When monoclinic HgNO2 (mercury(I) nitrite) in No. 14 (under an applied pressure of 1.5 GPa) is calculated with r2SCAN+D3(BJ) (remark: without LO-TO splitting), the highest Γ-point phonon frequency is 1416 cm-1.